First-principles data

Task: estimate the r2SCAN result for Nb₅Se₄(210) surface in I4/m, No. 87 (remark: perhaps lowered by a distortion).
Answer: E_surf 0.70 J/m^2

Task: estimate the r2SCAN result for CsPb₃₀Se₃₀Br(134̄1) surface in R3̄, No. 148.
Answer: E_surf 0.25 J/m^2

Task: estimate the r2SCAN result for Cs₆Pb₅InBr₁₈(111̄) surface in P1̄, No. 2 (remark: perhaps lowered by a distortion).
Answer: E_surf 0.15 J/m^2

Q: What does r2SCAN give for Ca₄NiAu₃(221̄) surface in Cm, No. 8 (spin-paired calculation)?
A: The E_surf is 0.72 J/m^2.

Q: What does r2SCAN give for MoPt2-type WPt₂(001) surface?
A: The E_surf is 2.53 J/m^2.

Q: What does r2SCAN give for Ca₇Zn₁₆SiSb₁₆(100) surface in C2/m, No. 12?
A: The E_surf is 0.33 J/m^2.

Q: What does r²SCAN+rVV10 give for Lu₃Pd(201) surface in Pnma, No. 62 (remark: perhaps lowered by a distortion)?
A: The E_surf is 1.41 J/m^2.

Task: estimate the r2SCAN result for MgPtSn(111) surface in F4̄3m, No. 216.
Answer: E_surf 0.94 J/m^2

Task: estimate the r2SCAN result for OsSi₂P₄(100) surface in Cc, No. 9 (remark: may be polar).
Answer: E_surf 1.56 J/m^2

Task: estimate the r²SCAN+rVV10 result for ZnSc₂Se₄(311) surface in Fd3̄m, No. 227.
Answer: E_surf 0.77 J/m^2

Task: estimate the r²SCAN+rVV10 result for Ti₅Ru₈Sn₃(110) surface in Pm3̄m, No. 221 (remark: may be polar).
Answer: E_surf 2.69 J/m^2

Task: estimate the r2SCAN result for the (101) surface of FeGa in Pnma.
Answer: E_surf 1.19 J/m^2